First-principles data

polar orthorhombic (Pca21) Hf0.5Zr0.5O2 with La on 6.25% of the cation sites and compensating vacancies on 1.56% of the O sites, (001) film at -3% biaxial strain, one quasi-random Hf15Zr15La2O63 cell | r2SCAN+rVV10 | mean Bader charge of La: 2.13 e | mean Bader charge of Hf: 2.72 e | mean Bader charge of Zr: 2.67 e | mean Bader charge of O: -1.35 e
HfSiO4 (space group I41/amd), phosphorus interstitial, in the lowest form on its migration path | HSE06 (remark: not checked against measurements) | relaxation volume (charge -1, Fermi level at the valence band top): 15.3 Å³ | relaxation volume (charge -1, Fermi level at the conduction band bottom): 11.3 Å³
intermetallic YAu (space group Cmcm), axes a < c < b | RPBE + Boltzmann transport with electron-phonon scattering (remark: the same calculation in r2SCAN missed its lab check on Hall coefficients for a constant mean free path; the functionals disagree on the Hall coefficient's sign) | ordinary weak-field Hall coefficient at 295 K (negative if electron-like) (field along a): -4.80 ×10⁻¹⁰ m³/C | ordinary weak-field Hall coefficient at 295 K (negative if electron-like) (field along b): -0.012 ×10⁻¹⁰ m³/C | ordinary weak-field Hall coefficient at 295 K (negative if electron-like) (field along c): 5.66 ×10⁻¹⁰ m³/C | ordinary weak-field Hall coefficient at 295 K (negative if electron-like) (averaged over directions): 0.280 ×10⁻¹⁰ m³/C
ZnO:Mg (33.3 cat%), layered hexagonal structure with the layers fixed flat, clamped to the wurtzite phase's (0001) plane at +2% biaxial strain, one quasi-random Zn32Mg16O48 cell | r2SCAN+rVV10 | mean Bader charge of Zn: 1.30 e | mean Bader charge of Mg: 1.74 e | mean Bader charge of O: -1.45 e
wurtzite-type Al0.75Sc0.25N with lutetium substituted on 2.08% of the cation sites, stress-free, one quasi-random Al35Sc12LuN48 cell, uniform polarization reversal through the layered hexagonal structure | r2SCAN+rVV10 (remark: not checked against measurements) | switching barrier: 118.6 meV per formula unit | energy of the reversed state relative to the start, with the dopants left in place: 7.6 meV per formula unit | spontaneous polarization (half the charge switched along c): 116.1 μC/cm²
NH3 adsorbed on bare rutile-phase TiO2(110), coverage 0.87 per nm², intact | HSE06-D3//r2SCAN+rVV10 (remark: depends on the slab's thickness) | adsorption energy (negative if bound): -1.43 eV
low-density amorphous InGaZnO4 (4.75 g/cm³), Zn atom (bonded to 4 O and 1 H; to 5 O without the defect; 1.92 Å from the defect) at an O vacancy holding two H (charge +2; as one H on metal and a hydroxyl; the missing O was bonded to 2 In, 1 Ga and 1 Zn; nearest metals Zn at 2.0 Å, Ga at 2.1 Å, In at 2.6 Å, In at 2.7 Å and Ga at 3.3 Å) | r2SCAN (remark: not checked against measurements; a learned potential made the glass; without the cell's charged background, about 0.2 eV higher per unit of positive charge; with the core hole its sign may differ) | initial-state Zn 1s binding-energy shift (relative to its element's mean in the defect-free film): 0.64 eV | initial-state Zn 1s binding-energy shift (relative to the same atom without the defect): 0.92 eV
Ca-doped polar orthorhombic HfO2 (Pca2₁) with Ca on 3.12% of cation sites and charge-compensating vacancies on 1.56% of O sites, (001) film at +1% biaxial strain, one quasi-random Hf31CaO63 cell, single domain, axis 1 the long one and 3 along the polarization as counted from fluorite | r2SCAN (remark: not checked against measurements) | piezoelectric constant e33: -1.52 C/m² | piezoelectric constant e31: -2.31 C/m² | piezoelectric constant e32: -1.60 C/m² | piezoelectric constant e15: -0.44 C/m² | piezoelectric constant e24: 0.47 C/m²
RuCl2(CO)2* → RuCl2(CO)* + CO* step on ruthenium/silicon-terminated CsCl-type RuSi(110) | optB88-vdW//rev-vdW-DF2 (remark: the same calculation in rev-vdW-DF2 missed its lab check; further bonds break past the saddle) | activation barrier from the adsorbed reactant: 0.72 eV
saturated AlN(10-10) with one Al–NH2 bond per topmost Al and one N–H bond per topmost N, band of the wag of CH2 bonded to C and N (2 modes per cell) at the reacting site after the step N-H* + Hf(NEtMe)4 → N-Hf(NEtMe)3* + HNEtMe, 0.9 nm² cell | rev-vdW-DF2 (remark: the product may have lower forms) | harmonic wavenumber (intensity-weighted mean): 1321 cm-1
silver telluride (AgTe3) (space group Im-3m), r2SCAN structure | PBEsol (remark: without dispersion, so weakly bound layers or chains may lie too far apart; the lattice has imaginary phonons at 295 K in one or more functionals) | ballistic conductance per area (across the (001) plane): 0.532 ×10¹⁵ S/m² | ballistic conductance per area (across the (110) plane): 0.645 ×10¹⁵ S/m² | ballistic conductance per area (across the (111) plane): 0.712 ×10¹⁵ S/m²
Al2O3-covered, cation-terminated In0.5Ga0.5As(001), model's 64 O atoms bonded to three Al in the amorphous Al2O3 in a stack | PBEsol on HSE06 geometries (remark: atoms' shifts narrowly missed their lab check; one small model of the interface; the alloy is an ordered stand-in) | mean initial-state O 1s binding-energy shift (relative to the mean line inside the amorphous Al2O3): -0.03 eV | lowest initial-state O 1s binding-energy shift (relative to the mean line inside the amorphous Al2O3): -0.90 eV | highest initial-state O 1s binding-energy shift (relative to the mean line inside the amorphous Al2O3): 0.88 eV
clean Si(001)-2x1, reaction SiH2Cl2(g) → SiHCl2* + H* (dissociative adsorption; SiHCl2 goes to the As atom and H to the Si atom) at the two atoms of one dimer (bare Si and bare As), 2.36 nm² cell | r2SCAN+rVV10 (remark: this method missed its lab check on barriers) | activation barrier (from the adsorbed state): 0.71 eV | transition-state energy (relative to the separated reactants): 0.25 eV | reverse barrier: 1.50 eV | overall barrier (largest rise from any state to a later one): 0.71 eV
diamond cubic Si (space group Fd-3m), manganese interstitial, charge 0, spin 3/2, about C3v symmetry, nucleus: Si with 4 Si at 2.32 to 2.35 Å, 4.8 Å from the atom with the most spin | PBEsol on HSE06 geometries (remark: the isotropic part lacks core polarization) | isotropic ²⁹Si hyperfine coupling a: -7.39 MHz | axial ²⁹Si hyperfine coupling b (A∥ = a + 2b): -1.49 MHz
180° domain boundary on (11-20) in wurtzite Al0.750Ga0.250N, the armchair inversion boundary, one random arrangement of 240 sites | r2SCAN+rVV10 | lattice constant a (of a single domain): 3.121 Å | lattice constant c (of a single domain): 5.030 Å
indium-doped zinc blende Al0.75Sc0.25N, 16.7 at.% on the cation sublattice, stress-free, one quasi-random Al28Sc12In8N48 cell | HSE06 on r2SCAN+rVV10 geometries (remark: not checked against measurements) | energy relative to the wurtzite phase: 85.8 meV per formula unit
splitting of surface-bound NH into adsorbed hydrogen and nitrogen atoms on Al-terminated CuAl2(001) in the θ phase | harmonic transition-state theory on RPBE//rev-vdW-DF2 | log10 of the forward rate constant in s⁻¹ (200 °C): -3.9 | log10 of the forward rate constant in s⁻¹ (300 °C): -0.9 | log10 of the forward rate constant in s⁻¹ (400 °C): 1.2 | log10 of the backward rate constant in s⁻¹ (300 °C, per site at unit coverages): 3.0
clean, flat bcc Mo(110) surface, 112 Å² surface cell | PBEsol + Boltzmann transport (remark: the same calculation in r2SCAN missed its lab check) | diffuseness 1 - p of electron scattering (share of drift momentum lost, 0 if specular): 0.108 | added resistivity times thickness per surface of a thick film (averaged over current directions): 1.11 μΩ cm nm | added resistivity times thickness per surface of a thick film (current along [001]): 1.26 μΩ cm nm | added resistivity times thickness per surface of a thick film (current along [1-10]): 0.95 μΩ cm nm | diffuseness 1 - p of electron scattering (share of drift momentum lost, 0 if specular) (before relaxation): 0.114 | added resistivity times thickness per surface of a thick film (if it were fully diffuse): 10.25 μΩ cm nm
the reaction Al(CH3CH(CH2)CH3)(MeCp)* → Al(MeCp)* + CH3CH(CH2)CH3* on Al/Sc-terminated Al3Sc(111) | RPBE//rev-vdW-DF2 | activation barrier from the adsorbed reactant: 0.68 eV
aqueous cleavage of the Sn-O bond of Sn(CH3)(OH)2-OSn(OH)2CH3 (a cluster model of a tin-oxo resist) by acetic acid, 3 further explicit waters, etchant at 1 mol/L, a path on which the metal first binds the new group | ωB97M-V/SMD//B3LYP-D4 (remark: this method missed its lab check; includes the metal's uptake of water; the metal may hold too few waters; forms with a further bridge, which can be much lower, were left out) | electronic energy of the reactant complex relative to the separated reactants: -76.2 kJ/mol | electronic energy of the intermediate relative to the separated reactants (with the bond whole and a new group other than water on the metal): -102.1 kJ/mol | electronic energy of the product complex relative to the separated reactants: -91.9 kJ/mol
unsupported 8-cation-layer (011) slab cleaved from ferroelectric o-HfO2 (Pca21), polar axis c, with 1 × (Cl⁻ added on the positive face and H⁺ added on the negative face) per 37 Å² cell | r2SCAN+rVV10 (remark: not checked against measurements) | mean bond length in cation layer 7 (counted from the polarization's positive face): 2.137 Å | mean bond length in cation layer 8 (counted from the polarization's positive face): 2.080 Å
amorphous In-Ga oxide (In:Ga = 3:1), O atom (bonded to 4 In; 3.73 Å from the defect) at interstitial H (charge -1; as H on metal; nearest metals In at 1.8 Å, In at 1.9 Å, Ga at 2.8 Å, Ga at 3.2 Å and In at 3.5 Å) | r2SCAN (remark: not checked against measurements; a learned potential made the glass; usually not the lowest form at this charge; without the cell's charged background, about 0.2 eV higher per unit of positive charge; with the core hole its sign may differ) | initial-state O 1s binding-energy shift (relative to its element's mean in the defect-free film): 0.01 eV | initial-state O 1s binding-energy shift (relative to the same atom without the defect): -0.08 eV
bare W(110), MoF6 adsorbed on a full inhibitor layer of trimethoxy(propyl)silane (bound by Si(nPr)(OMe)3 → SiC5H13O2* + CH2O* + ½ H2; 2.0 per nm²), less one molecule per cell,, 1.48 nm² cell | transition-state theory on optB88-vdW//r2SCAN+rVV10 (remark: not checked against measurements; the reference layer relaxed to a lower form; with estimated vibrations) | Arrhenius activation energy of molecular desorption (400 °C): 3.51 eV | log10 of the rate constant of molecular desorption in s⁻¹ (250 °C): -17.2 | log10 of the rate constant of molecular desorption in s⁻¹ (400 °C): -9.7 | log10 of the rate constant of molecular desorption in s⁻¹ (550 °C): -4.9
substitutional C on an O site with added F near the amorphous Al2O3/amorphous InGaZnO4 interface, 1.2 Å into the amorphous InGaZnO4 from interface 1 | r2SCAN (remark: one site in one model; includes a wider rearrangement of the stack; a nearby site is lower; a lower state of another sort isn't counted; not checked against measurements) | binding energy (positive if bound) relative to a free F atom (charge +3 before and after): 5.52 eV | binding energy (positive if bound) relative to a free F atom (Fermi level at the VBM of amorphous InGaZnO4): 2.35 eV | binding energy (positive if bound) relative to a free F atom (Fermi level at mid-gap of amorphous InGaZnO4): 3.11 eV | binding energy (positive if bound) relative to a free F atom (Fermi level at the CBM of amorphous InGaZnO4): 3.86 eV
C at the Σ5 (001) twist boundary in face-centred cubic Rh, one solute atom per 0.72 nm² | RPBE (remark: only its sign in r2SCAN was checked against measurements) | Rice-Wang change in the work of separation per solute atom (negative if embrittling) (solute at its most stable site on either fracture surface): -0.93 eV
Rh_i in amorphous Ti47N33O20, relaxed from the largest voids, mean over sites | RPBE on r2SCAN geometries (remark: the same calculation in r2SCAN missed its lab check; a learned potential made the glass; the glass settled further at some sites; some hops end in hardly any well; single hops understate the barrier to diffusion) | barrier of the easiest single hop: 1.13 eV | solution energy at the easiest hop's saddle (against bulk Rh): 2.40 eV
gas-phase DI process e⁻ + MnH(CO)4 → 2e⁻ + MnH(CO)3⁺ + CO | r2SCAN-D4//ωB97X-D3(BJ) (remark: not checked against measurements; a ground state's spin is unsure) | thermochemical threshold energy at 0 K: 10.01 eV
CCC adsorbed on Ir(211) | rev-vdW-DF2 (remark: this method missed its lab check) | formation energy (against CH4(g) and H2(g)): 4.48 eV
Cl-atom loss on electron ionization of gaseous TiCl(NH2)3 (products: Ti(NH2)3⁺ + Cl + 2 e⁻) | B2GP-PLYP-D3(BJ)//ωB97X-D3(BJ) (remark: not checked against measurements) | thermochemical threshold energy at 0 K: 10.89 eV
rhombohedral YOF (space group R-3m), H on F's site | HSE06 (remark: a charge may not be stable; the carriers may be the host's own) | emission width at 300 K (hole capture at charge -1): 0.71 eV
hexagonal La2O3 (space group P-3m1), Ge on La's site next to a vacancy of La, in its lowest form at each charge | HSE06 (remark: not checked against measurements) | lowest principal value of the elastic dipole (positive if it expands the crystal) (charge -2, Fermi level at the valence band top): -6.6 eV | middle principal value of the elastic dipole (positive if it expands the crystal) (charge -2, Fermi level at the valence band top): -2.1 eV | highest principal value of the elastic dipole (positive if it expands the crystal) (charge -2, Fermi level at the valence band top): 4.1 eV
Zn + Re system (two neutral atoms in free space), lowest electronic state found, relative to the separate atoms | scalar-relativistic Hartree-Fock (remark: not checked against measurements) | interaction energy (0.8 Å apart): 443.1 eV | interaction energy (0.9 Å apart): 267.0 eV